Relaxed structures from a DFT study of Cr on Ge's site at the Lomer edge dislocation in Ge (Fd-3m)

They can include metastable forms and reference structures, such as a clean host or a free molecule. Learned potentials proposed many of the starting structures, and made any amorphous part.

The defect in the dipole's cell (CrGe559, net moment 2 μB), relaxed in r2SCAN:
560
Lattice="19.962 -20.1924 -2.0262 19.9653 20.1924 1.9898 0 0 16.0607" pbc="T T T"
Ge 19.961 -18.029 -0.019
Ge 22.099 -16.591 -0.022
Ge 18.07 -16.529 -0.017
Ge 20.482 -12.266 -0.019
Ge 24.493 -12.273 -0.024
Ge 16.59 -12.189 -0.014
Ge 12.664 -12.083 -0.012
Ge 26.563 -10.851 -0.026
Ge 10.65 -10.762 -0.01
Ge 14.659 -10.752 -0.013
Ge 18.562 -10.776 -0.016
Ge 22.494 -10.819 -0.023
Ge 8.645 -6.769 -0.008
Ge 12.64 -6.765 -0.012
Ge 16.516 -6.6 -0.014
Ge 20.392 -6.484 -0.02
Ge 24.422 -6.453 -0.024
Ge 28.552 -6.313 -0.028
Ge 32.655 -6.314 -0.031
Ge 10.641 -5.47 -0.01
Ge 6.78 -5.262 -0.008
Ge 14.503 -5.257 -0.012
Ge 18.352 -5.05 -0.017
Ge 22.333 -5.029 -0.021
Ge 26.395 -4.959 -0.025
Ge 34.81 -4.962 -0.032
Ge 30.601 -4.782 -0.029
Ge 9.391 -1.306 -0.009
Ge 11.885 -1.305 -0.01
Ge 5.62 -0.819 -0.003
Ge 15.653 -0.815 -0.015
Ge 1.581 -0.742 0.001
Ge 19.689 -0.741 -0.017
Ge 23.729 -0.691 -0.02
Ge 37.453 -0.68 -0.028
Ge 27.821 -0.566 -0.033
Ge 33.328 -0.549 -0.043
Ge 19.646 -19.445 1.989
Ge 22.321 -15.159 1.985
Ge 18.339 -15.126 1.996
Ge 20.385 -13.697 1.985
Ge 24.414 -13.74 1.982
Ge 16.548 -13.531 2.015
Ge 10.646 -9.422 1.995
Ge 14.661 -9.415 1.995
Ge 18.559 -9.385 1.994
Ge 22.494 -9.367 1.986
Ge 26.565 -9.346 1.982
Ge 30.605 -9.339 1.979
Ge 8.632 -8.101 1.998
Ge 12.655 -8.095 1.996
Ge 16.585 -7.969 1.994
Ge 20.488 -7.91 1.99
Ge 24.497 -7.92 1.984
Ge 28.578 -7.831 1.98
Ge 10.64 -4.169 1.998
Ge 6.864 -3.901 1.999
Ge 14.416 -3.896 1.996
Ge 18.17 -3.634 1.99
Ge 22.153 -3.596 1.987
Ge 26.266 -3.496 1.983
Ge 34.933 -3.497 1.975
Ge 30.6 -3.246 1.979
Ge 8.866 -2.595 1.998
Ge 12.411 -2.594 1.997
Ge 5.182 -2.219 2.003
Ge 16.095 -2.213 1.992
Ge 20.048 -2.15 1.99
Ge 24.069 -2.11 1.987
Ge 37.126 -2.113 1.97
Ge 28.233 -1.97 1.983
Ge 32.958 -1.976 1.973
Ge 8.256 1.973 2.001
Ge 13.019 1.974 1.994
Ge 4.064 2.115 2.005
Ge 17.201 2.117 1.99
Ge 21.243 2.162 1.987
Ge 25.237 2.227 1.985
Cr 32.9 2.197 1.999
Ge 35.88 2.271 1.968
Ge 28.977 2.63 1.982
Ge 10.637 3.239 1.998
Ge 6.277 3.494 2.001
Ge 14.994 3.496 1.994
Ge 19.124 3.601 1.99
Ge 23.137 3.636 1.988
Ge 26.937 3.904 1.982
Ge 31.055 3.864 1.986
Ge 34.283 4.144 1.971
Ge 8.616 7.824 1.999
Ge 12.671 7.824 1.996
Ge 16.759 7.919 1.993
Ge 20.776 7.918 1.989
Ge 24.678 7.979 1.984
Ge 28.624 8.076 1.982
Ge 10.643 9.331 1.998
Ge 14.686 9.34 1.995
Ge 18.761 9.367 1.992
Ge 22.704 9.398 1.986
Ge 26.616 9.406 1.983
Ge 24.74 13.577 1.984
Ge 16.826 13.738 1.993
Ge 20.857 13.701 1.989
Ge 22.899 15.129 1.987
Ge 18.914 15.159 1.99
Ge 30.694 5.358 3.898
Ge 20.031 -18.037 3.995
Ge 18.155 -16.551 3.998
Ge 22.138 -16.592 3.992
Ge 20.481 -12.269 3.997
Ge 24.493 -12.273 3.991
Ge 16.596 -12.178 4.022
Ge 12.649 -12.064 4.015
Ge 26.563 -10.851 3.989
Ge 14.659 -10.751 4.005
Ge 18.568 -10.77 4.008
Ge 22.493 -10.821 3.992
Ge 10.639 -10.749 4.009
Ge 8.644 -6.77 4.006
Ge 12.639 -6.765 4.003
Ge 16.516 -6.599 4.002
Ge 20.392 -6.484 3.997
Ge 24.423 -6.452 3.992
Ge 28.552 -6.313 3.989
Ge 32.655 -6.313 3.985
Ge 10.64 -5.47 4.005
Ge 6.78 -5.263 4.006
Ge 14.502 -5.257 4.003
Ge 18.353 -5.05 3.999
Ge 22.333 -5.029 3.995
Ge 26.395 -4.959 3.991
Ge 34.81 -4.961 3.982
Ge 30.601 -4.782 3.985
Ge 9.39 -1.306 4.005
Ge 11.884 -1.304 4.004
Ge 5.618 -0.819 4.01
Ge 15.652 -0.815 3.999
Ge 1.579 -0.744 4.01
Ge 19.687 -0.741 3.996
Ge 23.725 -0.69 3.992
Ge 37.447 -0.678 3.966
Ge 27.813 -0.569 4
Ge 33.322 -0.546 3.987
Ge 7.85 0.556 4.008
Ge 13.422 0.559 4.001
Ge 3.738 0.695 4.012
Ge 17.53 0.699 3.998
Ge 21.573 0.751 3.995
Ge 25.605 0.819 3.995
Ge 35.55 0.831 3.981
Ge 29.315 1.31 4.005
Ge 31.772 1.331 4.002
Ge 10.642 4.775 4.005
Ge 6.426 4.957 4.008
Ge 14.86 4.958 4.001
Ge 18.932 5.035 3.996
Ge 22.922 5.055 3.991
Ge 26.772 5.262 3.985
Ge 34.493 5.353 4.037
Ge 8.587 6.305 4.006
Ge 12.697 6.305 4.003
Ge 16.835 6.451 4
Ge 20.877 6.489 3.995
Ge 24.758 6.606 3.989
Ge 28.692 6.696 3.954
Ge 32.59 6.8 4.002
Ge 14.685 10.845 4.002
Ge 18.759 10.82 3.999
Ge 22.699 10.794 3.993
Ge 26.606 10.752 3.988
Ge 24.678 12.202 3.991
Ge 16.753 12.269 4
Ge 20.767 12.272 3.995
Ge 12.668 12.36 4.003
Ge 23.076 16.55 3.995
Ge 19.088 16.596 3.998
Ge 21.195 18.035 3.994
Ge 19.674 -19.446 6.003
Ge 22.324 -15.158 6.001
Ge 18.347 -15.131 6.005
Ge 20.385 -13.697 6.003
Ge 24.416 -13.74 5.998
Ge 16.515 -13.574 6.01
Ge 10.639 -9.417 6.016
Ge 14.659 -9.413 6.012
Ge 18.561 -9.381 6.014
Ge 22.494 -9.367 6.001
Ge 26.565 -9.347 5.997
Ge 30.605 -9.34 5.994
Ge 8.627 -8.096 6.016
Ge 12.653 -8.094 6.012
Ge 16.584 -7.968 6.01
Ge 20.49 -7.908 6.007
Ge 24.497 -7.92 5.999
Ge 28.578 -7.832 5.995
Ge 10.639 -4.169 6.013
Ge 6.863 -3.9 6.013
Ge 14.416 -3.895 6.01
Ge 18.17 -3.632 6.005
Ge 22.155 -3.594 6.001
Ge 26.263 -3.501 6.002
Ge 34.94 -3.498 5.988
Ge 30.596 -3.251 5.997
Ge 8.866 -2.595 6.013
Ge 12.41 -2.594 6.012
Ge 5.182 -2.218 6.017
Ge 16.095 -2.212 6.007
Ge 20.049 -2.148 6.004
Ge 24.07 -2.107 6.001
Ge 37.127 -2.102 5.98
Ge 28.232 -1.98 6.004
Ge 32.956 -1.983 6.001
Ge 8.265 1.971 6.015
Ge 13.015 1.973 6.009
Ge 4.092 2.112 6.019
Ge 17.189 2.116 6.005
Ge 21.212 2.159 6.003
Ge 25.165 2.219 6.001
Ge 36.041 2.226 5.987
Ge 28.843 2.617 6.006
Ge 32.379 2.581 6.009
Ge 10.639 3.239 6.012
Ge 6.292 3.495 6.015
Ge 14.987 3.496 6.009
Ge 19.106 3.603 6.005
Ge 23.091 3.641 6.002
Ge 26.836 3.91 6
Ge 34.368 3.913 5.99
Ge 30.627 4.182 5.984
Ge 8.616 7.824 6.013
Ge 12.671 7.824 6.011
Ge 16.759 7.918 6.007
Ge 20.777 7.918 6.002
Ge 24.68 7.977 5.996
Ge 28.64 8.055 5.964
Ge 10.643 9.331 6.012
Ge 14.686 9.34 6.009
Ge 18.762 9.366 6.005
Ge 22.706 9.398 5.999
Ge 26.628 9.39 5.981
Ge 24.739 13.578 5.997
Ge 16.825 13.738 6.008
Ge 20.857 13.701 6.003
Ge 22.899 15.129 6.001
Ge 18.913 15.16 6.004
Ge 20.039 -18.037 8.011
Ge 22.143 -16.592 8.008
Ge 18.163 -16.55 8.012
Ge 20.481 -12.269 8.011
Ge 24.493 -12.273 8.006
Ge 16.582 -12.203 8.016
Ge 12.656 -12.078 8.019
Ge 26.563 -10.852 8.004
Ge 10.642 -10.756 8.021
Ge 14.659 -10.755 8.017
Ge 18.556 -10.785 8.014
Ge 22.492 -10.821 8.008
Ge 8.639 -6.766 8.022
Ge 12.637 -6.763 8.018
Ge 16.515 -6.596 8.016
Ge 20.395 -6.479 8.011
Ge 24.421 -6.455 8.008
Ge 28.552 -6.314 8.004
Ge 32.656 -6.316 8.001
Ge 10.638 -5.47 8.02
Ge 6.776 -5.26 8.022
Ge 14.501 -5.256 8.018
Ge 18.353 -5.048 8.013
Ge 22.336 -5.026 8.01
Ge 26.394 -4.962 8.008
Ge 34.812 -4.964 7.997
Ge 30.603 -4.785 8.003
Ge 9.393 -1.308 8.021
Ge 11.886 -1.306 8.02
Ge 5.628 -0.822 8.026
Ge 15.651 -0.815 8.014
Ge 1.597 -0.748 8.027
Ge 19.687 -0.742 8.013
Ge 23.728 -0.691 8.01
Ge 37.482 -0.692 7.992
Ge 27.831 -0.554 8.006
Ge 33.382 -0.561 8.001
Ge 7.856 0.556 8.024
Ge 13.422 0.559 8.017
Ge 3.752 0.694 8.027
Ge 17.529 0.699 8.013
Ge 21.572 0.751 8.01
Ge 25.605 0.824 8.009
Ge 35.607 0.825 7.995
Ge 29.364 1.314 8.006
Ge 31.854 1.306 8.02
Ge 10.642 4.774 8.02
Ge 6.428 4.957 8.023
Ge 14.857 4.958 8.017
Ge 18.925 5.036 8.012
Ge 22.907 5.059 8.01
Ge 26.751 5.27 8.007
Ge 34.467 5.276 7.999
Ge 30.619 5.47 8.002
Ge 8.588 6.305 8.021
Ge 12.695 6.305 8.019
Ge 16.83 6.452 8.016
Ge 20.867 6.493 8.012
Ge 24.74 6.613 8.008
Ge 28.623 6.768 8.002
Ge 32.604 6.785 8.002
Ge 26.611 10.743 7.992
Ge 14.685 10.844 8.017
Ge 18.759 10.82 8.013
Ge 22.699 10.793 8.006
Ge 24.682 12.196 7.999
Ge 16.754 12.268 8.014
Ge 20.767 12.272 8.01
Ge 12.669 12.359 8.018
Ge 23.078 16.548 8.01
Ge 19.086 16.601 8.008
Ge 21.197 18.036 8.009
Ge 19.675 -19.447 10.018
Ge 22.325 -15.158 10.017
Ge 18.347 -15.131 10.02
Ge 20.386 -13.698 10.018
Ge 24.416 -13.74 10.014
Ge 16.516 -13.574 10.022
Ge 10.638 -9.415 10.024
Ge 14.659 -9.413 10.023
Ge 18.561 -9.381 10.014
Ge 22.493 -9.369 10.016
Ge 26.564 -9.348 10.012
Ge 30.605 -9.341 10.009
Ge 8.626 -8.095 10.029
Ge 12.652 -8.094 10.026
Ge 16.584 -7.968 10.022
Ge 20.49 -7.907 10.015
Ge 24.495 -7.923 10.014
Ge 28.578 -7.834 10.01
Ge 10.64 -4.169 10.028
Ge 6.865 -3.901 10.031
Ge 14.416 -3.896 10.026
Ge 18.17 -3.632 10.02
Ge 22.154 -3.594 10.018
Ge 26.267 -3.495 10.013
Ge 34.947 -3.503 10.005
Ge 30.603 -3.247 10.009
Ge 8.867 -2.595 10.028
Ge 12.412 -2.594 10.027
Ge 5.185 -2.219 10.034
Ge 16.095 -2.212 10.022
Ge 20.048 -2.149 10.02
Ge 24.07 -2.108 10.017
Ge 37.14 -2.111 10.001
Ge 28.237 -1.969 10.013
Ge 32.973 -1.984 10.005
Ge 8.268 1.971 10.031
Ge 13.015 1.973 10.024
Ge 4.097 2.112 10.035
Ge 17.188 2.116 10.021
Ge 21.211 2.159 10.018
Ge 25.164 2.221 10.016
Ge 36.054 2.224 10.003
Ge 28.842 2.602 10.013
Ge 32.389 2.601 10.013
Ge 10.64 3.239 10.028
Ge 6.295 3.495 10.031
Ge 14.987 3.497 10.025
Ge 19.104 3.603 10.021
Ge 23.089 3.643 10.018
Ge 26.84 3.908 10.014
Ge 34.383 3.916 10.007
Ge 30.618 4.173 10.012
Ge 8.615 7.823 10.029
Ge 12.67 7.824 10.027
Ge 16.756 7.919 10.023
Ge 20.771 7.92 10.019
Ge 24.671 7.983 10.016
Ge 28.605 8.099 10.013
Ge 10.642 9.33 10.028
Ge 14.684 9.34 10.025
Ge 18.758 9.368 10.022
Ge 22.698 9.402 10.017
Ge 26.601 9.422 10.014
Ge 24.746 13.566 10.013
Ge 16.828 13.736 10.022
Ge 20.857 13.702 10.017
Ge 22.904 15.121 10.015
Ge 18.914 15.162 10.016
Ge 20.033 -18.038 12.027
Ge 18.156 -16.552 12.025
Ge 22.139 -16.592 12.025
Ge 20.48 -12.27 12.027
Ge 24.492 -12.274 12.022
Ge 16.597 -12.177 12.01
Ge 12.648 -12.063 12.022
Ge 26.563 -10.852 12.02
Ge 14.659 -10.752 12.029
Ge 18.568 -10.769 12.02
Ge 22.492 -10.822 12.024
Ge 10.638 -10.748 12.031
Ge 8.644 -6.769 12.039
Ge 12.639 -6.764 12.034
Ge 16.516 -6.599 12.031
Ge 20.392 -6.484 12.025
Ge 24.422 -6.454 12.02
Ge 28.552 -6.314 12.017
Ge 32.656 -6.316 12.014
Ge 10.64 -5.469 12.036
Ge 6.78 -5.262 12.039
Ge 14.503 -5.257 12.033
Ge 18.353 -5.049 12.028
Ge 22.334 -5.029 12.025
Ge 26.394 -4.961 12.019
Ge 34.812 -4.964 12.013
Ge 30.603 -4.786 12.013
Ge 9.393 -1.308 12.036
Ge 11.886 -1.306 12.035
Ge 5.628 -0.821 12.042
Ge 15.652 -0.815 12.03
Ge 1.598 -0.75 12.043
Ge 19.687 -0.742 12.028
Ge 23.729 -0.691 12.025
Ge 37.482 -0.692 12.009
Ge 27.832 -0.554 12.022
Ge 33.383 -0.563 12.009
Ge 7.857 0.556 12.039
Ge 13.422 0.558 12.032
Ge 3.751 0.694 12.043
Ge 17.529 0.699 12.028
Ge 21.572 0.751 12.025
Ge 25.606 0.823 12.024
Ge 35.607 0.825 12.01
Ge 29.365 1.314 12.021
Ge 31.854 1.304 12.007
Ge 10.642 4.774 12.036
Ge 6.428 4.957 12.039
Ge 14.857 4.958 12.033
Ge 18.925 5.036 12.029
Ge 22.907 5.059 12.026
Ge 26.753 5.269 12.021
Ge 34.468 5.276 12.015
Ge 30.62 5.471 12.022
Ge 8.588 6.305 12.037
Ge 12.695 6.305 12.034
Ge 16.831 6.452 12.031
Ge 20.867 6.493 12.028
Ge 24.741 6.612 12.022
Ge 28.624 6.768 12.024
Ge 32.605 6.784 12.015
Ge 26.61 10.744 12.036
Ge 14.686 10.844 12.033
Ge 18.759 10.82 12.03
Ge 22.698 10.796 12.025
Ge 24.682 12.198 12.029
Ge 16.754 12.269 12.031
Ge 20.766 12.275 12.027
Ge 12.669 12.357 12.034
Ge 23.082 16.545 12.023
Ge 19.095 16.593 12.027
Ge 21.203 18.032 12.024
Ge 19.649 -19.445 14.034
Ge 22.32 -15.159 14.034
Ge 18.337 -15.129 14.029
Ge 20.383 -13.698 14.037
Ge 24.414 -13.74 14.03
Ge 16.55 -13.53 14.018
Ge 10.645 -9.422 14.046
Ge 14.661 -9.415 14.039
Ge 18.559 -9.385 14.035
Ge 22.494 -9.367 14.03
Ge 26.565 -9.347 14.027
Ge 30.605 -9.34 14.024
Ge 8.632 -8.1 14.047
Ge 12.655 -8.095 14.041
Ge 16.584 -7.969 14.038
Ge 20.488 -7.91 14.034
Ge 24.496 -7.92 14.029
Ge 28.578 -7.832 14.025
Ge 10.64 -4.168 14.044
Ge 6.865 -3.9 14.046
Ge 14.417 -3.896 14.042
Ge 18.17 -3.633 14.036
Ge 22.154 -3.595 14.032
Ge 26.263 -3.5 14.025
Ge 34.942 -3.5 14.022
Ge 30.598 -3.252 14.02
Ge 8.867 -2.594 14.044
Ge 12.412 -2.594 14.043
Ge 5.183 -2.218 14.05
Ge 16.095 -2.212 14.038
Ge 20.048 -2.149 14.036
Ge 24.07 -2.108 14.033
Ge 37.129 -2.104 14.021
Ge 28.234 -1.98 14.023
Ge 32.959 -1.986 14.008
Ge 8.266 1.972 14.047
Ge 13.015 1.973 14.04
Ge 17.189 2.116 14.036
Ge 21.214 2.158 14.033
Ge 25.167 2.219 14.031
Ge 36.043 2.225 14.019
Ge 28.847 2.615 14.023
Ge 32.382 2.581 14.017
Ge 10.64 3.239 14.044
Ge 6.292 3.495 14.047
Ge 14.988 3.496 14.04
Ge 19.107 3.602 14.036
Ge 23.093 3.641 14.034
Ge 26.84 3.909 14.028
Ge 34.37 3.913 14.023
Ge 30.63 4.181 14.04
Ge 8.615 7.823 14.045
Ge 12.671 7.824 14.042
Ge 16.759 7.918 14.039
Ge 20.777 7.918 14.036
Ge 24.679 7.979 14.033
Ge 10.642 9.33 14.044
Ge 14.686 9.34 14.041
Ge 18.762 9.367 14.038
Ge 22.705 9.399 14.032
Ge 26.629 9.39 14.047
Ge 24.739 13.578 14.032
Ge 16.828 13.736 14.04
Ge 20.857 13.703 14.037
Ge 22.899 15.13 14.034
Ge 18.914 15.162 14.038
Ge 4.093 2.112 14.051
Ge 28.64 8.054 14.062
Ge 13.423 0.558 16.047
Ge 17.531 0.698 16.044
Ge 21.576 0.75 16.04
Ge 25.61 0.818 16.037
Ge 35.557 0.826 16.021
Ge 29.332 1.307 16.023
Ge 31.793 1.336 16.035
Ge 14.86 4.958 16.048
Ge 18.932 5.035 16.044
Ge 22.922 5.055 16.044
Ge 26.771 5.263 16.042
Ge 34.494 5.359 15.972
Ge 12.697 6.305 16.05
Ge 16.835 6.451 16.047
Ge 20.877 6.489 16.044
Ge 24.757 6.607 16.039
Ge 32.588 6.801 16.014
Ge 14.685 10.845 16.048
Ge 18.759 10.82 16.046
Ge 22.699 10.794 16.04
Ge 26.606 10.752 16.04
Ge 24.678 12.202 16.038
Ge 16.754 12.269 16.047
Ge 20.767 12.272 16.042
Ge 12.669 12.359 16.049
Ge 19.088 16.6 16.047
Ge 23.077 16.551 16.042
Ge 21.197 18.038 16.043
Ge 7.851 0.556 16.055
Ge 3.74 0.695 16.058
Ge 10.642 4.774 16.052
Ge 6.425 4.956 16.055
Ge 30.696 5.354 16.128
Ge 8.587 6.305 16.053
Ge 28.694 6.694 16.072
